Calculated properties

We ran MACE-MPA-0 (machine-learned potential) on pyrochlore lutetium stannate and found that its formation energy per atom is -2.76 eV/atom.
We ran rev-vdW-DF2 on trigonal HgTl2C2 (space group P-3m1, No. 164) and found that its formation energy per atom is 1.65 eV/atom.
We ran LDA on Al2Ge4O11 (space group P-1) (remark: doubtful: it includes the strain energy of another functional's geometry) and found that its formation energy per atom is -2.28 eV/atom.
We ran PBEsol on TaW (space group Pm-3m) and found that its formation energy per atom is -0.10 eV/atom.
We ran rev-vdW-DF2 on hexagonal SnZnSSe (space group P-6m2, No. 187) and found that its formation energy per atom is -0.38 eV/atom.
When fluorite-type PtGa2 is calculated with PBEsol, the formation energy per atom is -0.60 eV/atom.
We ran LDA on hexagonal Be2TaVC2 (space group P-6m2, No. 187) (remark: doubtful: it includes the strain energy of another functional's geometry) and found that its formation energy per atom is -0.25 eV/atom.
We ran PBEsol on manganese metagermanate ilmenite and found that its formation energy per atom is -1.57 eV/atom.